low-density amorphous InGaZnO4 (5.24 g/cm³), O atom (neighbours Zn at 1.94 Å (which has 4 O), Zn at 2.05 Å (4 O), In at 2.11 Å (4 O), In at 2.41 Å (6 O)), quenched, defect-free, sample ID 4 by HSE06 ΔSCF on r2SCAN geometries (remark: not checked against measurements; a learned potential made the glass) -> oxygen 1s core-level binding energy minus its mean value in the film without defects 0.12 eV